Within revPBE, Be2Zn3Se2Te3 (Cm) is found to have a calculated energy gap of 0.9 eV.
Within rSCAN, an isolated sheet of MoTe<sub>2</sub> is found to have a calculated energy gap of 0.0 eV.
Within HSE06@PBE, an isolated sheet of MoSTe (#8) (2-layer slab) is found to have a calculated energy gap of 1.4 eV.
Within PBE0@PBE, anti-Ruddlesden-Popper Ca<sub>4</sub>Sb<sub>2</sub>O (#139) is found to have a calculated energy gap of 2.4 eV.